crystal	symmetry	case	theory	remark	result
bare amorphous InGaZnO4	-	surface O atom (bonded to Ga, Zn and In, and to Al of the adsorbate; 1.9 Å below the adsorbate-free surface's top heavy atom) beside reacted AlMe3 (split into C2H6Al (on O and Zn) and CH3 (on In)), coverage 0.86 per nm²	r²SCAN ΔSCF on r²SCAN+rVV10 geometries	its lab check passed, but had no case like this; one small patch, and a learned potential made the glass; other products may be lower	O 1s XPS binding energy referred to the vacuum level of the surface before adsorption and calibrated to a single measured peak 536.74 eV; O 1s binding energy shift relative to the substrate peak 0.70 eV; ΔBE_initial(O 1s) vs. substrate peak 0.42 eV; relaxation contribution to the O 1s chemical shift with respect to the substrate peak 0.28 eV
silanol-terminated SiO2 (α-cristobalite, (101) face) with 4.9 single ≡Si–OH sites per nm²	-	C atom (in C7H20HfN3; bonded to 3 H and C; one of 2 alike) of the adsorbed product of the step O-Hf(NEtMe)3* + MeNH2 → O-Hf(NHMe)(NEtMe)2* + HNEtMe (earlier: Hf(NEtMe)4 binds at O-H and loses NEtMe as HNEtMe), coverage 0.61 per nm²	HSE06 ΔSCF on r²SCAN+rVV10 geometries	its lab check passed, but had no case like this; the product may have lower forms	C 1s XPS binding energy referred to the vacuum level of the surface before adsorption and calibrated to a single measured peak 289.76 eV
gas-phase silyl-transfer TS leading from the reactants InCl3 and SiHCl3 to the products In(SiCl3)Cl2 and HCl	-	singlet path	ωB97X-D3(BJ)	-	magnitude of the imaginary vibrational frequency 1126 cm⁻¹; Hirshfeld charge of the first reactant fragment -0.05 e
interstitial H at the metastable form of the coincidence interface of C54 TiSi2(001) with N-terminated wurtzite AlN(000-1)	-	one solute atom per 0.79 nm², matched at 4:9 surface cells, rotated by 0.1°, AlN strained by 2.5% and 1.9%, with a the shortest axis and c the longest	RPBE	the same calculation in r2SCAN missed its lab check; an idealized interface, with no sites tried inside the AlN; the clean interface may be only metastable; the conductor would break within itself first	Δ(2γ_int) per solute atom in the Rice-Wang model, solute on the TiSi2 fracture surface (negative = embrittling) -0.09 eV
bare Mo(110) slab	-	tetrakis(dimethylamido)molybdenum adsorbed on a full inhibitor layer of acetylacetone (enol) (bound by Hacac → C5H7O2* + ½ H2; 3.3 per nm²), less one molecule per cell,, 1.54 nm² cell	transition-state theory on rev-vdW-DF2//r²SCAN+rVV10	not checked against measurements; with estimated vibrations	Arrhenius activation energy for molecular desorption (250 °C) 0.72 eV; log10 of the molecular desorption rate constant in s⁻¹ at 150 °C 10.1; log10 of the molecular desorption rate constant in s⁻¹ at 250 °C 11.8; log10 of the molecular desorption rate constant in s⁻¹ at 350 °C 12.8
bare TiSi2(001) in the C54 phase	-	reaction Hf(OiPr)4 → C12H27HfO4* + H* (by C-H scission; Hf(OiPr)4 = tetraisopropoxohafnium), 1.57 nm² cell, gas at 10 Pa	transition-state theory on r²SCAN+rVV10	this method missed its lab check on sticking probabilities; the slab has a lower form; with estimated vibrations	decadic logarithm of the reverse reaction rate constant, k in s⁻¹, at 250 °C 10.7; log10 of the reactive sticking probability at 250 °C 0.0
gas-phase oxidative addition of NH3 to Ir(CH2CHCH2)(CO)2 to form IrH(CH2CHCH2)(NH2)(CO)2	-	-	ωB97M-V//ωB97X-D3(BJ)	-	κ_Eck at 100 °C for the highest-lying TS 3; κ_Eck at 200 °C for the highest-lying TS 1.9; κ_Eck at 300 °C for the highest-lying TS 1.5; κ_Eck at 400 °C for the highest-lying TS 1.4
monoclinic P21/c ZrO2 with 3.12% cation-site Ca doping and 1.56% of O sites vacant for charge compensation	-	clamped to the polar phase's (001) plane at +3% biaxial strain, in its own lowest orientation, one quasi-random Zr31CaO63 cell	r²SCAN+rVV10	-	mass density ρ 5.620 g cm⁻³; effective polar vibrational mode frequency 338 cm⁻¹
zinc-blende InAs	F-43m	Sc on In's site, with the pure elements as reservoirs	HSE06	a hybrid suits this metal reservoir poorly; not checked against measurements	defect formation enthalpy with the Fermi energy at midgap -1.24 eV; favoured charge state with the Fermi energy at the middle of the band gap 0.00 e; charge-state 0 formation energy (EF at the VB maximum) -1.24 eV
the reaction CH3N* → CH2N* + H* on Ir(111)	-	-	optB88-vdW//rev-vdW-DF2	the same calculation in rev-vdW-DF2 missed its lab check	ETS − EIS, with the adsorbed reactant as initial state 1.12 eV
hydroxylated α-Al2O3(0001) (15.3 bridging OH/nm²)	-	band of the rock of CH3 bonded to O (6 modes per cell) at the reacting site after the step O-H* + Hf(OMe)4 → O-Hf(OMe)3* + MeOH, 1.4 nm² cell	rev-vdW-DF2	not checked against measurements; the product may have lower forms	IR intensity per cell with the field normal to the surface 5.8 km/mol
the reaction SiI3N(C(CH3)(NCH3))(CH3)* → SiI2N(C(CH3)(NCH3))(CH3)* + I* on Si-terminated CoSi2(111)	-	-	harmonic transition-state theory on r²SCAN+rVV10//rev-vdW-DF2	the same calculation in rev-vdW-DF2 missed its lab check on barriers; a lower, chelated state may have been missed	log10 of the forward rate constant in s⁻¹ at 200 °C 9.0; log10 of the forward rate constant in s⁻¹ at 300 °C 9.7; log10 of the forward rate constant in s⁻¹ at 400 °C 10.1
ordered In0.125Al0.875N	Cm	substitutional Co on the Al site, an ordered alloy, on the 4b site with 4 N neighbours at a mean 1.89 Å	r2SCAN	this charge state isn't settled	QTAIM charge of the Co atom with the defect in the +1 charge state 1.45 e
metal/barrier/metal stack of bcc Mo(110), 15 atomic planes of Ta-terminated NaCl-structure TaN(111), and bcc Mo(110)	-	listed from the bottom up, matched at 6:5:6 surface cells, strained by up to 0.9%, each crystal's close-packed rows turned from the last one's by 19° then 19°	RPBE	the same calculation in r2SCAN missed its lab check; an idealized interface; a layer is distorted or partly rebuilt	thermodynamic work of adhesion, upper molybdenum on TaN 4.58 J m⁻²
a single In adatom on bare NiSi(010), in the setting Pnma, whose b is the shortest axis	-	unreacted with the surface	r²SCAN+rVV10	this method missed its lab check; the thin slab distorts; the surface is metastable, as it has a lower form	Eb = E_slab + E_atom − E_slab+atom 3.46 eV
transition state (TS) of HCl(g) + Si(NH2)4(g) → NH3(g) + SiCl(NH2)3(g)	-	singlet path, step 1 of 2; second reactant: a molecular model of an amino group; surface modeled: silicon nitride	ωB97X-D3(BJ)	-	magnitude of the imaginary vibrational frequency 278 cm⁻¹; Hirshfeld charge of the first reactant fragment -0.25 e
Ga on As's site near the interface of pseudomorphic Al0.25Ga0.75As on GaAs(001)	-	4.9 Å into the Al0.25Ga0.75As from interface 1, at a site bonded to 1 Al + 3 Ga	HSE06	one site in one model; this method missed its lab check	Et − Ev (+1/0), GaAs 0.00 eV; (+1/0) charge transition level below the CBM of GaAs 1.24 eV; Et − Ev (+1/0), Al0.25Ga0.75As 0.14 eV; (+1/0) charge transition level below the CBM of Al0.25Ga0.75As 1.43 eV; Et − Ev (0/-1), GaAs 0.38 eV; (0/-1) charge transition level below the CBM of GaAs 0.86 eV
amorphous In-Ga-Zn oxide (In:Ga:Zn = 1:2:1)	-	O atom (neighbours In at 2.05 Å (which has 5 O), In at 2.11 Å (5 O), In at 2.14 Å (4 O); 3.02 Å from the defect) at an O vacancy (charge 0; the missing O was bonded to 1 In and 2 Ga; nearest metals In at 1.6 Å, Ga at 1.7 Å, Ga at 2.9 Å, In at 3.1 Å and Zn at 3.4 Å)	HSE06 on r²SCAN geometries	such values missed their lab check; a learned potential made the glass; includes a lasting rearrangement of the glass	NQCC C_Q for ¹⁷O 6.35 MHz; ηQ 0.44
dissociative electron capture by gaseous PHF2 to give PF2⁻ and atomic hydrogen	-	-	PBE0-D3(BJ)//ωB97X-D3(BJ)	not checked against measurements	0 K thermochemical threshold energy 2.36 eV
the reaction N2H4* → NH2NH* + H* on Ru(0001) precovered with 11.8 O per nm²	-	1.02 nm² cell	rev-vdW-DF2	this method missed its lab check on clean surfaces' barriers; any barrier to entering the layer is left out	saddle-point energy with respect to the gaseous reactant 0.06 eV
Ge(100)-(2×1), with one H on each dimer atom	-	etch step (*Ge)GeF3 + HF(g) → *GeH + GeF4(g) (HF breaking the last Ge-Ge back bond; once the site has reacted with 2 HF), 1.28 nm² cell	r²SCAN+rVV10	-	zero-point contribution to the activation barrier measured from the adsorbed reactant -0.15 eV; ZPE correction to the transition-state energy relative to the separated reactants -0.08 eV; ZPE(adsorbed reactant state) − ZPE(separated reactants) 0.08 eV
Cl occupying Ni sites at the coincidence-lattice interface of NiAl(110) against Si-terminated SiC(111) of the 3C polytype	-	most stable site, one solute atom per 1.16 nm², matched at 10:14 surface cells, rotated by 10.9°, SiC strained by 1.4% and -0.6%	r2SCAN	an idealized interface, with no sites tried inside the SiC	chlorine solute atomic volume from Voronoi analysis 16.2 Å³
decomposition of Ni(PF3)4* to Ni(PF3)3* + PF3* on the (110) face of NiAl terminated by both aluminum and nickel and carrying 12.2 Al adatoms per square nanometer	-	1.64 nm² cell	RPBE//rev-vdW-DF2	-	saddle-point energy with respect to the gaseous reactant 1.81 eV; change in apparent activation energy relative to the clean surface, both measured from the gas phase 0.15 eV
4H-SiC	P63mc	Mn interstitial, 4H polytype, charge +1, no free-carrier scattering, 1e20 defects/cm³, 300 K, relaxation-time approximation	r²SCAN + T-matrix and Boltzmann transport	this method missed its lab check on dopants that give free carriers; the defect's scattering is probably a little low	phonon frequency at 50% thermal conductivity accumulation 3.2 THz; MFP at the 50% point of the phonon thermal conductivity accumulation function 1000 nm
(Lu, Ta) co-doped monoclinic ZrO2 (P21/c) with 12.5% Lu and 12.5% Ta on the cation sites	-	stress-free, one quasi-random Zr24Lu4Ta4O64 cell	HSE06 on r²SCAN+rVV10 geometries	not checked against measurements	energy relative to the polar o-phase (Pca2_1) -49.2 meV per formula unit
monoclinic HfO2(001) on amorphous SiO2	-	O atom (bonded to 4 Hf at 2.12 to 2.63 Å; 2.6 Å from the defect's centre; 2.6 Å into the monoclinic HfO2 from the interface) at an O vacancy (charge -1; spin moment 1 μB; 1.5 Å into the monoclinic HfO2 from the interface) in a stack	PBEsol ΔSCF on HSE06 geometries	atoms' shifts narrowly missed their lab check; one small model of the interface	initial-state contribution to the O 1s core-level shift relative to the average line inside defect-free monoclinic HfO2 0.11 eV; screening part of the O 1s XPS chemical shift, measured from the mean line position within the monoclinic HfO2 with the defect absent -0.17 eV
clean β-Si3N4(0001) slab	-	F atom (in F4W; bonded to W; one of 3 alike) of reacted WF6 (split into F4W (on N and Si) and 2 × F (on Si)), coverage 0.67 per nm²	HSE06 ΔSCF on r²SCAN+rVV10 geometries	its lab check passed, but had no case like this; the surface is metastable, as it has a lower form; other products may be lower; less sure, as electrons probably drifted into a level that the hole pulls down	F 1s XPS binding energy referred to the vacuum level of the surface before adsorption and calibrated to a single measured peak 692.23 eV
CH3N(CH)CCHN(CH2)CH2_ad → CH3N(C)CCHN(CH2)CH2_ad + H_ad on δ-Ni2Si (100) (Ni-terminated, axes b < a < c)	-	-	rev-vdW-DF2	not checked against measurements	energy change of the surface reaction, each species adsorbed on its own 0.49 eV
C	Fd-3m	Ca on C's site, charge -2, no free-carrier scattering, 1e20 defects/cm³	r²SCAN + T-matrix and Boltzmann transport	this method missed its lab check on dopants that give free carriers	⟨τph-def⁻¹⟩ at 4 THz (mass difference only) 0.27 ns⁻¹; ⟨τph-def⁻¹⟩ at 6 THz (mass difference only) 1.7 ns⁻¹; ⟨τph-def⁻¹⟩ at 8 THz (mass difference only) 8.1 ns⁻¹; ⟨τph-def⁻¹⟩ at 12 THz (mass difference only) 160 ns⁻¹; ⟨τph-def⁻¹⟩ at 16 THz (mass difference only) 130 ns⁻¹; ⟨τph-def⁻¹⟩ at 24 THz (mass difference only) 70 ns⁻¹
gaseous AlCl(NEt2)⁻	-	anion of: chloro(diethylamido)aluminium	ωB97M-V//ωB97X-D3(BJ)	-	ground state multiplicity M 1
polar orthorhombic (Pca21) ZrO2 with Sc on 6.25% of the cation sites and compensating vacancies on 1.56% of the O sites	-	(001) film at +2% biaxial strain, one quasi-random Zr30Sc2O63 cell, uniform polarization reversal with oxygen crossing the cation planes, through Pbcm	PBEsol	not checked against measurements	barrier height for polarization switching 140.2 meV per formula unit; energy offset of the reversed-polarization state from the starting state, without dopant migration 1.8 meV per formula unit; spontaneous polarization Ps (half the switched charge along c) 68.8 μC cm⁻²
Hg3Tl	Pm-3m	-	r²SCAN + Boltzmann transport with electron-phonon scattering	this method missed its lab check on Hall coefficients for a constant mean free path; the phonons aren't converged	ordinary RH at 295 K (low-field limit, negative if electron-like) -4.84 ×10⁻¹⁰ m³/C; 295 K carrier Hall mobility (phonon scattering only) 15 cm2/V·s